First-principles data

tetragonal AgCa5 (space group P4/mmm), (110) surface, 10.6-Å-thick slab by r²SCAN => vacuum work function 2.80 eV
rhombohedral copper chromium disulfide (space group R3m), (11-20) surface, 3.5-Å-thick slab by r²SCAN => net spin moment 0.75 μB/atom